Calculated properties

When ZrSnPt2Se8 (space group P1) (+2% biaxial strain in the (001) plane, other dimensions held) is calculated with rev-vdW-DF2, the E_strained − E_unstrained is 4.890 meV/atom and the average in-plane stress (tensile positive) is 1.695 GPa.
When Na3AuTe2 (space group I4132) (+3.6% uniaxial strain along [111]) is calculated with MACE-MPA-0 (machine-learned potential), the E_strained − E_unstrained is 3.247 meV/atom and the uniaxial normal stress (compression negative) is 0.885 GPa.
We ran DFT-PBEsol on CuGaSnSe4 (space group I-4) (-1% biaxial strain in the (001) plane) and found that its E_strained − E_unstrained is 0.966 meV/atom and its average in-plane stress (tensile positive) is -0.591 GPa.
When IF5 (iodine pentafluoride) (space group Cmc21) (+2% biaxial strain in the (001) plane) is calculated with rev-vdW-DF2, the E_strained − E_unstrained is 0.582 meV/atom and the average in-plane stress (tensile positive) is 0.287 GPa.
When TiPt2Al (space group P4/mmm) (-3% biaxial strain in the (001) plane) is calculated with optB88-vdW (remark: doubtful), the E_strained − E_unstrained is 14.63 meV/atom.
When gamma-tellurium dioxide (+2% uniaxial strain along [001], other dimensions held) is calculated with PET-MAD-S 1.6 (machine-learned potential), the E_strained − E_unstrained is 1.035 meV/atom and the uniaxial normal stress (compression negative) is 0.992 GPa.
When CIF3 (trifluoroiodomethane) (space group Cmc21) (+1.5% biaxial strain in the (010) plane, other dimensions held) is calculated with PBEsol+D3, the E_strained − E_unstrained is 0.513 meV/atom and the average in-plane stress (tensile positive) is 0.266 GPa.
When ordered Cd0.625Hg0.375S (space group P3m1) (+1.6% biaxial strain in the (11-20) plane, other dimensions held) is calculated with DFT-PBEsol, the E_strained − E_unstrained is 4.643 meV/atom and the average in-plane stress (tensile positive) is 2.011 GPa.
When Na2UF8 (space group I4/mmm) (+2.4% biaxial strain in the (001) plane) is calculated with r2SCAN+D3(BJ)+SOC, the E_strained − E_unstrained is 2.153 meV/atom and the average in-plane stress (tensile positive) is 0.962 GPa.
When SrAg2SnS4 (space group I222) (-2.4% uniaxial strain along [010]) is calculated with DFT-r2SCAN, the E_strained − E_unstrained is 1.274 meV/atom and the uniaxial normal stress (compression negative) is -0.685 GPa.
We ran DFT-r2SCAN on ordered Ga0.625Al0.375P (space group Amm2) (-3% uniaxial strain along [001], other dimensions held) and found that its E_strained − E_unstrained is 8.438 meV/atom and its uniaxial normal stress (compression negative) is -4.352 GPa.
When Mg3P2O8 (space group Cmce) (-2% biaxial strain in the (001) plane) is calculated with DFT-PBEsol, the E_strained − E_unstrained is 6.981 meV/atom and the average in-plane stress (tensile positive) is -5.542 GPa.
We ran PET-MAD-S 1.6 (machine-learned potential) on rhombohedral cadmium metastannate (+2.4% uniaxial strain along [1-100]) and found that its E_strained − E_unstrained is 4.060 meV/atom and its uniaxial normal stress (compression negative) is 4.188 GPa.
When MnCo4Ga3 (space group Pmmm) (+2.4% biaxial strain in the (100) plane) is calculated with PET-OMat-S (machine-learned potential), the E_strained − E_unstrained is 7.400 meV/atom and the average in-plane stress (tensile positive) is 4.246 GPa.
We ran DFT (LDA) on Ca2NCl (calcium nitride chloride) (space group R-3m) (+3% shear strain between [1-100] and [11-20]) and found that its E_strained − E_unstrained is 2.597 meV/atom and its shear stress σ_s is 1.545 GPa.
When Sr2IrO4 (distrontium iridium tetroxide) (space group P4/mmm) (-2% biaxial strain in the (100) plane) is calculated with MACE-MPA-0 (machine-learned potential), the E_strained − E_unstrained is 7.457 meV/atom and the average in-plane stress (tensile positive) is -3.655 GPa.
When Li2PtH6 (lithium hexahydridoplatinate(IV)) (space group Fm-3m) (+1% uniaxial strain along [110]) is calculated with vdW-DF-C09, the E_strained − E_unstrained is 0.145 meV/atom and the uniaxial normal stress (compression negative) is 0.570 GPa.
We ran DFT-r2SCAN on Ba3Be3As2PH3 (space group R3) (+1.6% biaxial strain in the (10-10) plane) and found that its E_strained − E_unstrained is 3.391 meV/atom and its average in-plane stress (tensile positive) is 1.924 GPa.
When Ba2ZnO3 (space group Immm) (+2% uniaxial strain along [100]) is calculated with rigid-ion Morse (force field) (remark: doubtful: it relaxed to a cell whose proportions differ from the given one's by over 8%), the E_strained − E_unstrained is 1.751 meV/atom and the uniaxial normal stress (compression negative) is 1.602 GPa.
When C6H18N8O6S2 (space group P-1) (-3.6% biaxial strain in the (001) plane, other dimensions held) is calculated with SevenNet-0+D3(BJ) (machine-learned potential), the E_strained − E_unstrained is 3.198 meV/atom and the average in-plane stress (tensile positive) is -1.810 GPa.
We ran GFN1-xTB (tight binding) on B5AlP5As (space group P3m1) (+1.5% uniaxial strain along [11-20]) and found that its E_strained − E_unstrained is 2.373 meV/atom and its uniaxial normal stress (compression negative) is 3.682 GPa.
We ran DFT (LDA) on MgAl2GeO6 (space group P-3m1) (-1.6% biaxial strain in the (0001) plane) and found that its E_strained − E_unstrained is 7.066 meV/atom and its average in-plane stress (tensile positive) is -7.031 GPa.
When La8As4Sb3P (space group I4/mmm) (+4.5% uniaxial strain along [001]) is calculated with DFT-PBEsol, the E_strained − E_unstrained is 24.02 meV/atom and the uniaxial normal stress (compression negative) is 5.290 GPa.
We ran r2SCAN+rVV10 on MoPt2Se5Te (space group Cm) (+1.5% uniaxial strain along [010]) and found that its E_strained − E_unstrained is 1.794 meV/atom and its uniaxial normal stress (compression negative) is 1.721 GPa.
We ran PET-OMat-S (machine-learned potential) on IrCuZnGa (space group I-4m2) (+1.2% biaxial strain in the (001) plane) and found that its E_strained − E_unstrained is 1.443 meV/atom and its average in-plane stress (tensile positive) is 1.278 GPa.
When Mn2AlB2 MAB phase (space group Cmmm) (-2.4% biaxial strain in the (100) plane) is calculated with HISS (remark: doubtful), the E_strained − E_unstrained is 13.71 meV/atom and the average in-plane stress (tensile positive) is -11.13 GPa.
We ran DFT-r2SCAN on Ti4CoNiAl5 (space group Pm) (-2% biaxial strain in the (010) plane) (remark: doubtful) and found that its E_strained − E_unstrained is 9.946 meV/atom.
We ran rev-vdW-DF2 on MoS2 (molybdenum disulfide) (space group P-6m2) (+1.5% biaxial strain in the (0001) plane) and found that its E_strained − E_unstrained is 6.624 meV/atom and its average in-plane stress (tensile positive) is 3.763 GPa.
We ran PET-MAD-S 1.6 (machine-learned potential) on MoCr5AlGa (space group Pmm2) (+1.2% biaxial strain in the (001) plane) and found that its E_strained − E_unstrained is 4.482 meV/atom and its average in-plane stress (tensile positive) is 4.748 GPa.
We ran EAM (force field) on Co3PtCu4 (space group P2/m) (-0.8% biaxial strain in the (001) plane) and found that its E_strained − E_unstrained is 0.636 meV/atom and its average in-plane stress (tensile positive) is -1.115 GPa.
When KAlTe2 (space group P42/m) (-3% biaxial strain in the (001) plane) is calculated with MACE-MPA-0+D3(BJ) (machine-learned potential), the E_strained − E_unstrained is 5.698 meV/atom and the average in-plane stress (tensile positive) is -0.794 GPa.
We ran MACE-MPA-0 (machine-learned potential) on VCoGe (space group Pnma) (-1.6% biaxial strain in the (001) plane) and found that its E_strained − E_unstrained is 5.036 meV/atom and its average in-plane stress (tensile positive) is -3.913 GPa.